First-principles data

With vdW-DF-cx+SOC, we obtain for trigonal Nb<sub>2</sub>Fe [P-3m1, trigonal] an electronic density of states near the Fermi level (within about 0.2 eV) of 0.786 states/eV per atom. Calculations on tetragonal SrNi<sub>2</sub>Si<sub>2</sub> [I4/mmm, tetragonal] with HSE06 hybrid DFT yield an electronic density of states near the Fermi level (within about 0.2 eV) of 0.411 states/eV per atom. With DFT-LDA, we obtain for trigonal CoZn<sub>2</sub> [P-3m1, trigonal] an electronic density of states near the Fermi level (within about 0.2 eV) of 0.978 states/eV per atom, a mean carrier speed at the Fermi energy of 2.802 10⁵ m/s, a spin polarisation in the vicinity of the Fermi level of -56.80 % and a maximum site-projected spin moment of 1.214 Bohr magnetons. Calculations on ZrPdGe [P63mc] with DFT-LDA yield an electronic density of states near the Fermi level (within about 0.2 eV) of 0.290 states/eV per atom. With r2SCAN+rVV10, we obtain for rhombohedral NiVF<sub>6</sub> [R-3, rhombohedral] (remark: not the ground state; doubtful: the run may have ended in a false, metastable or unconverged electronic or spin state) an electronic density of states near the Fermi level (within about 0.2 eV) of 0.615 states/eV per atom and a spin polarisation in the vicinity of the Fermi level of 100 %. With HSE06 hybrid DFT, we obtain for rhombohedral LaNi<sub>2</sub>Mg [R-3m, rhombohedral] an electronic density of states near the Fermi level (within about 0.2 eV) of 0.458 states/eV per atom and a mean carrier speed at the Fermi energy of 5.096 10⁵ m/s. Calculations on cubic IrAl<sub>3</sub> [Pm-3n, cubic] with HSE06 hybrid DFT yield an electronic density of states near the Fermi level (within about 0.2 eV) of 0.119 states/eV per atom. With HSE06 hybrid DFT, we obtain for hexagonal BaAuSn [P6<sub>3</sub>/mmc, hexagonal] (+0.75% biaxial strain in the (11-20) plane) an electronic density of states near the Fermi level (within about 0.2 eV) of 0.808 states/eV per atom, an E(ε) − E(0) of 0.394 meV atom⁻¹ and an average of the two in-plane principal stresses (tension taken as positive) of 0.295 GPa.